DFT results

Ag2ZrIn (space group P4mm) | r2SCAN | resistivity times mean free path along worst axis 12.7 ×10⁻¹⁶ Ω m²
Pt7AlSn2 (space group I4/mmm) | r2SCAN | resistivity times mean free path along worst axis 17.2 ×10⁻¹⁶ Ω m²
Hf3ZnN (space group Cmcm) | r2SCAN | resistivity times mean free path along worst axis 27.6 ×10⁻¹⁶ Ω m²
Ti4Ru3Zn (space group Pmmm) | r2SCAN | resistivity times mean free path along worst axis 29.0 ×10⁻¹⁶ Ω m²
Zr3CBi (space group Cmmm) | r2SCAN | resistivity times mean free path along worst axis 29.9 ×10⁻¹⁶ Ω m²
CoGa2Al6 (space group Immm) | r2SCAN | resistivity times mean free path along worst axis 23.2 ×10⁻¹⁶ Ω m²
BaIn3Bi3 (space group R-3) | r2SCAN+rVV10 | resistivity times mean free path along worst axis 432 ×10⁻¹⁶ Ω m²
BaMg2CoGa (space group P4/mmm) | r2SCAN | resistivity times mean free path along worst axis 56.8 ×10⁻¹⁶ Ω m²
FePd5Te (space group P4/mmm) | r2SCAN | resistivity times mean free path along worst axis 37.0 ×10⁻¹⁶ Ω m²
LaAu (space group Cmcm) | r2SCAN | resistivity times mean free path along worst axis 18.3 ×10⁻¹⁶ Ω m²
MnNi15Ge4 (space group P4/mmm) | r2SCAN | resistivity times mean free path along worst axis 43.4 ×10⁻¹⁶ Ω m² | spin polarisation of current 42 %
MnSbS2 (space group R-3m) | r2SCAN | resistivity times mean free path along worst axis 20.3 ×10⁻¹⁶ Ω m² | spin polarisation of current 6 %